First-principles data

| crystal | symmetry | system | theory | remark | result | experiment |
|---|---|---|---|---|---|---|
| SrCrO4 | I41/a | N on O's site, in the growth that favours it most | r2SCAN with HSE06 band edges | further charges may be stable | formation energy in the +3 charge state with the Fermi level at the valence band maximum -1.14 eV; formation energy in the +2 charge state with the Fermi level at the valence band maximum 0.55 eV; formation energy in the +1 charge state with the Fermi level at the valence band maximum 1.88 eV; formation energy in the 0 charge state with the Fermi level at the valence band maximum 4.00 eV; formation energy in the -1 charge state with the Fermi level at the valence band maximum 6.18 eV | - |
| monoclinic ZrO₂ | - | Hf-H pair (Hf_Zr–Hᵢ) | PBE0 | - | Eb for (Hf_Zr-Hᵢ)⁺¹ from Hf_Zr⁰ + Hᵢ⁺¹ (isolated defects minus complex) 0.01 eV; Eb for (Hf_Zr-Hᵢ)⁻¹ from Hf_Zr⁰ + Hᵢ⁻¹ (isolated defects minus complex) 0.01 eV | - |
| Ag₂BiSbS₄ | Imma, #74 | Bi-site vacancy (VBi), Δμ at the growth limit of lowest defect ΔHf | r2SCAN with HSE06 band edges | By its imaginary polar vibration the perfect crystal would distort at 0 K, and these numbers are for the undistorted form | defect formation enthalpy with the Fermi energy at midgap -1.09 eV | - |
| MgO | - | diffusion of the N_O-V_O complex, rock-salt, +1 charge state | RPA+ on r2SCAN's orbitals | this method missed its lab check | 3D migration barrier 2.46 eV | - |
| AlN | P4₂/mnm, #136 | (100) face, AlN termination above AlN, from the bulk band edges | HSE06 | - | electron affinity χ 1.43 eV | AlN (P63mc): electron affinity 1.9 eV |
| thortveitite-type Sc₂Ge₂O₇ | C2/m, #12 | (110) face, 2 O termination above Sc, from the bulk band edges | r²SCAN | - | E_vac − E_VBM 8.01 eV | - |
| ScNi4Sn | F-43m | (100) surface, ending in Sc over 2 Ni and, on the other side, ending in 2 Ni over Sn | r²SCAN | - | average surface energy 1.91 J m⁻²; average isotropic surface stress (positive = tensile) 2.0 N/m | - |
| BaGeTeO₆ | P312, #149 | Al dopant on a Ge site (AlGe) | r2SCAN with HSE06 band edges | further charges may be stable | full width at half maximum of the emission band at room temperature for electron capture at charge 0 0.84 eV | - |
| BeSnP₂ | I-42d, #122 | electron trapped by its own lattice distortion | r²SCAN | no self-trapped carrier was found | energy gain upon self-trapping 0.00 eV | - |
| brownmillerite Sr₂In₂O₅ | Ima2, #46 | - | r²SCAN | - | heat of formation -2.36 eV atom⁻¹ | - |
| Pb₆B₁₀O₂₁ | P-1, #2 | O-site vacancy (VO), Wyckoff position 2i (0.35, 0.42, 0.2) | HSE06 | further charges may be stable | E(+2/0) - E_VBM 3.09 eV; E_CBM - E(+2/0) 1.27 eV | - |
| InNbO4 | C2/m | (010) surface, ending in InNbO4 over InNbO4, from the bulk band edges | r²SCAN | - | E_vac − E_VBM 7.04 eV | - |
| SnSbBS₄ | P2₁, #4 | (100) face, half a plane of S termination above B, from the bulk band edges | r2SCAN+rVV10 | - | E_vac − E_VBM 5.85 eV | - |
| chalcopyrite BeSnAs₂ | - | H interstitial defect (Hᵢ), Δμ at the growth limit of lowest defect ΔHf | r2SCAN with HSE06 band edges | - | formation energy in the +1 charge state with the Fermi level at the valence band maximum 1.31 eV; formation energy in the 0 charge state with the Fermi level at the valence band maximum 2.50 eV; formation energy in the -1 charge state with the Fermi level at the valence band maximum 2.98 eV | - |
| Ag₂B₂SeS₃ | C2, #5 | Ag vacancy (V_Ag) diffusion, ion charge: 1, path: the easiest | r2SCAN on a learned potential's paths | - | migration energy 0.27 eV | - |
| elpasolite Cs₂KTbCl₆ | - | (100) face, half a plane of Cs termination above Cl | r2SCAN+rVV10 | - | out-of-plane displacement of outer cesium atoms (positive away from the slab centre) -0.75 Å | - |
| YCu₂O₄ | C2/c, #15 | neutral Y-site vacancy (VY), under yttrium-rich conditions | r²SCAN | - | unrelaxed defect formation energy 13.42 eV; change in total magnetization 1 μ_B | - |
| SrZnSbO | P3m1, #156 | - | r2SCAN+rVV10 | - | heat of formation -1.46 eV atom⁻¹ | - |
| SrSn₂P₂ | P-3m1, #164 | - | r2SCAN+rVV10 | - | electronic density of states N(EF) with SO coupling 0.017 per eV per atom | - |
| BaGeSiS₄ | P2₁/m, #11 | (001) face, 2 S termination above BaGeSi, from the bulk band edges | r2SCAN+rVV10 | - | electron affinity χ 2.88 eV | - |
| BaBiSbO₆ | P-31c, #163 | O-site vacancy (VO), Δμ from equilibrium with the host's decomposition products | r2SCAN with HSE06 band edges | further charges may be stable | formation energy in the +2 charge state with the Fermi level at the valence band maximum -1.61 eV; formation energy in the +1 charge state with the Fermi level at the valence band maximum -0.04 eV; formation energy in the 0 charge state with the Fermi level at the valence band maximum 1.82 eV | - |
| CuTiPSe₅ | P-1, #2 | Ti-site vacancy (VTi), Wyckoff position 2i (0.23, 0.5, 0.5) | r2SCAN+rVV10 with HSE06 band edges | further charges may be stable | full width at half maximum of the emission band at room temperature for electron capture at charge -1 0.23 eV | - |
| molybdenite (MoS₂) | P6₃/mmc, #194 | Mo antisite on the S site (MoS), Δμ at the growth limit of lowest defect ΔHf | r2SCAN+rVV10 with HSE06 band edges | The perfect crystal gains by a distortion that a defect or a carrier set off in another calculation, so it is probably unstable at 0 K, and these numbers are for the undistorted form | defect formation enthalpy with the Fermi energy at midgap 3.16 eV | - |
| Ca₂Pd₆Ge | C2/m, #12 | (100) face, CaPd₂ termination above Pd | r²SCAN | - | isotropic surface stress f (tensile positive) 1.1 N/m | - |